Simulation summary

CdZn$_{5}$Te$_{6}$ (R3) was studied in HSE, where its calculated widest gap near the Fermi level equals 2.012 eV and its calculated gap between filled and empty levels equals 2.012 eV. Within GGA-PBEsol, a neutral yttrium-on-silver antisite in Y$_{3}$Ag$_{3}$SnSe$_{8}$ (R-3m) (supercell size: 30 atoms) is found to have a calculated widest gap near the Fermi level of 0.376 eV and a calculated gap between filled and empty levels of 0.000 eV. Substitutional antimony on the selenium site in a sheet of CrSeBr (on 1 of 12 sublattice sites) was studied in r2SCAN+rVV10, where its calculated widest gap near the Fermi level equals 0.257 eV and its calculated gap between filled and empty levels equals 0.257 eV. A neutral Cl vacancy in Rb2PdF3Cl (Amm2) (28-atom cell) was studied in HSE (remark: doubtful), where its calculated widest gap near the Fermi level equals 2.712 eV. A neutral Ga-on-In antisite (site 1 of 3) in In5Ga2As7 (I-4m2) (28-atom cell) was studied in HSEsol, where its calculated widest gap near the Fermi level equals 0.345 eV and its calculated gap between filled and empty levels equals 0.345 eV. Within HSE06+D3(BJ), AlBNP (R3m) is found to have a calculated widest gap near the Fermi level of 1.555 eV and a calculated gap between filled and empty levels of 1.555 eV. A neutral oxygen vacancy defect (next to 1 Al and 2 Ta) in ScAlTa$_{2}$O$_{8}$ (P2/m) (supercell size: 24 atoms) was studied in HISS, where its calculated widest gap near the Fermi level equals 3.155 eV and its calculated gap between filled and empty levels equals 1.314 eV. Within HSE, In2B2PAs3 (Cm) is found to have a calculated widest gap near the Fermi level of 0.466 eV and a calculated gap between filled and empty levels of 0.466 eV.